Simulation summary

At the CCSD(T)//ωB97X-D3(BJ) level, the EI fragmentation As(CF3)2 + e⁻ → [CF3]⁺ + As(CF3) + 2e⁻ (gas phase) (remark: not checked against measurements) shows a thermodynamic energy threshold E_thr at 0 K of 11.46 eV.

At the r2SCAN-D4//ωB97X-D3(BJ) level, gas-phase dissociative electron ionization of the NbCl5–tetrahydrofuran adduct, e⁻ + NbCl5(thf) → NbCl4(thf)⁺ + Cl + 2 e⁻ (thf: tetrahydrofuran) (remark: not checked against measurements) shows a thermodynamic energy threshold E_thr at 0 K of 10.00 eV.

At the CCSD(T)//ωB97X-D3(BJ) level, the gas-phase ion-pair formation e⁻ + CuCp(NH3) → Cu(NH3)⁺ + Cp⁻ + e⁻ (remark: not checked against measurements) shows a thermodynamic energy threshold E_thr at 0 K of 7.55 eV.

According to r2SCAN-D4//ωB97X-D3(BJ), the gas-phase dissociative ionization e⁻ + PMe2(OiPr) → PMe(OiPr) + CH3⁺ + 2 e⁻ (remark: not checked against measurements) has a thermodynamic energy threshold E_thr at 0 K of 12.88 eV.

At the ωB97M-V//ωB97X-D3(BJ) level, the gas-phase dissociative ionization e⁻ + MnCp(CO)(PF3) → MnCp(CO)⁺ + PF3 + 2 e⁻ (remark: not checked against measurements; a ground state's spin is unsure) shows a thermodynamic energy threshold E_thr at 0 K of 6.95 eV.

At the B2GP-PLYP-D3(BJ)//ωB97X-D3(BJ) level, the gas-phase ion-pair formation e⁻ + PtF(acac) → Pt(acac)⁺ + F⁻ + e⁻ (acac: acetylacetonato) (remark: not checked against measurements) shows a thermodynamic energy threshold E_thr at 0 K of 8.03 eV.

According to CCSD(T)//ωB97X-D3(BJ), the gas-phase dissociative electron attachment e⁻ + ZrF4(OH2) → ZrF4⁻ + H2O (remark: not checked against measurements) has a thermodynamic energy threshold E_thr at 0 K of 0.16 eV.

At the CCSD(T)//ωB97X-D3(BJ) level, the gas-phase ion-pair formation e⁻ + AuCl(PMe3) → AuCl⁻ + PMe3⁺ + e⁻ (remark: not checked against measurements) shows a thermodynamic energy threshold E_thr at 0 K of 8.83 eV.

According to B2GP-PLYP-D3(BJ)//ωB97X-D3(BJ), the gas-phase dissociative ionization e⁻ + Co(CO)(NO)(thf) → Co(CO)(thf)⁺ + NO + 2 e⁻ (thf: tetrahydrofuran) (remark: not checked against measurements; the double hybrid and the other functionals disagree) has a thermodynamic energy threshold E_thr at 0 K of 6.54 eV.

At the r2SCAN-D4//ωB97X-D3(BJ) level, the gas-phase dissociative electron attachment e⁻ + Ru(acac)2(cod) → Ru(acac)2⁻ + cod (acac: acetylacetonato, cod: 1,5-cyclooctadiene) (remark: not checked against measurements) shows a thermodynamic energy threshold E_thr at 0 K of 1.30 eV.

According to r2SCAN-D4//ωB97X-D3(BJ), the gas-phase dissociative ionization e⁻ + SnCl3(hfac) → SnCl2(hfac) + Cl⁺ + 2 e⁻ (hfac: hexafluoroacetylacetonato) (remark: not checked against measurements) has a thermodynamic energy threshold E_thr at 0 K of 16.36 eV.

At the r2SCAN-D4//ωB97X-D3(BJ) level, the gas-phase dissociative electron attachment e⁻ + BMe2(dmae) → BMe2⁻ + dmae (dmae: 2-dimethylaminoethoxo) (remark: not checked against measurements) shows a thermodynamic energy threshold E_thr at 0 K of 5.49 eV.